added rhodium atom in amorphous silicon oxycarbide with 9% C and no H, averaged over the lowest-energy site in each cell by PBEsol on r2SCAN geometries (remark: not checked against measurements; the glass is a bond-switching model; this method may prefer other sites; inside a band) → transition level above valence band (+3/+2) -0.30 eV, transition level above valence band (+2/+1) -0.03 eV
self-trapped holes (a peroxide at charge +2) in amorphous InGaZnO4 of low density (5.53 g/cm³), mean over sites at the top of the valence band by r2SCAN (remark: a learned potential made the glass; not checked against measurements, and a related check on crystals missed) → transition level above valence band (+2/0) -0.17 eV
wurtzite AlN in No. 186, Ge–Zr complex (Ge_Al–Zr_Al), most stable geometry for each charge state by DD-r2SCAN (remark: not checked against measurements) → transition level above valence band (0/-1) 4.98 eV, pressure coefficient of the transition level's height above the valence band (0/-1) 8 meV/GPa, pressure coefficient of the transition level's depth below the conduction band (0/-1) 36 meV/GPa
low quartz (SiO2), oxygen divacancy (v_O–v_O), total spin moment of 1 μB in the +1 charge state and 0 μB in the 0 charge state, with a metastable structure in the 0 charge state by HISS (remark: one charge is never the lowest (negative U); this method missed its lab check) → transition level above valence band (+1/0) 6.07 eV, transition level below conduction band (+1/0) 2.91 eV
beta-Si3N4 in P63/m, Ge on Si's site next to Hf on Si's site, net spin 1 μB at charge -1 and 0 μB at charge -2, in a metastable form at charge -1 by DD-r2SCAN (remark: it has rearranged away from the named sites; one charge is never the lowest (negative U)) → transition level above valence band (-1/-2) 3.62 eV, transition level below conduction band (-1/-2) 3.33 eV
4H-SiC in P63mc, Ga on Si's site next to Mg on Si's site, in its lowest form at each charge by DD-r2SCAN (remark: the spin is unsure; the pair may not be bound; its two charges lie on unlike sites or axes; not checked against measurements) → transition level above valence band (-1/-2) 1.33 eV, pressure coefficient of the transition level's height above the valence band (-1/-2) 4 meV/GPa, pressure coefficient of the transition level's depth below the conduction band (-1/-2) -1 meV/GPa
zinc-blende GaAs, O–Si complex (O_As–Si_Ga), most stable geometry for each charge state by HSE06 → transition level above valence band (+2/0) 0.62 eV, pressure coefficient of the transition level's height above the valence band (+2/0) -64 meV/GPa, pressure coefficient of the transition level's depth below the conduction band (+2/0) 182 meV/GPa
stibnite Sb2S3 in Pnma, Ag on Sb's site, on the 4c site with 6 S neighbours at a mean 2.84 Å by HSE06 (remark: a lower state may be missing; less sure for a partly filled d or f shell) → transition level above valence band (0/-2) 0.54 eV, transition level below conduction band (0/-2) 1.29 eV